Calculated properties

* a regular Si-Si bond with added F near the interface of nitrided SiO2 on Si(001), 1.2 Å into the Si from interface 1: r²SCAN (remark: one site in one model; a metastable level in HSE06; the defect moves or rebonds away from this site; the same calculation in HSE06 missed its lab check) defect level (+1/0) above E_V of silicon 0.58 eV, defect level (0/-1) above E_V of silicon 0.62 eV